Computed values

Within HSE06 ΔSCF on r²SCAN geometries, a Zn atom (neighbours O at 1.95, 2.01 and 2.04 Å; H at 1.59 Å; nearest metal Zn at 2.71 Å; 1.59 Å from the defect) at interstitial H (charge -1; as H on metal; nearest metals Zn at 1.6 Å, Zn at 2.0 Å, In at 2.7 Å, Ga at 2.8 Å and Zn at 3.1 Å) in amorphous InGaZnO4 quenched at 270 K/ps (remark: not checked against measurements; a learned potential made the glass; usually not the lowest form at this charge; includes a lasting rearrangement of the glass; without the cell's charged background, about 0.2 eV higher per unit of positive charge) is found to have a Zn 2p core-level binding energy shift relative to the Zn average in the defect-free film of -0.21 eV.